When a top Cu atom (originally bonded to 3 I) carrying 1 CH3 (the surface has 1 I fewer) on CuI(110) surface (surface unit cell of 1.52 nm²) is calculated with r2SCAN+rVV10 (remark: includes a rearrangement of the surface), the Bader net atomic charge (NAC) of Cu is 0.36 e, the combined Bader charge of the ligands is -0.33 e, the Δz(Cu), outward positive is -1.24 angstrom, the shortest bond length between the Cu atom and the surface is 2.60 angstrom and the number of surface atoms still bonded to the Cu atom is 3.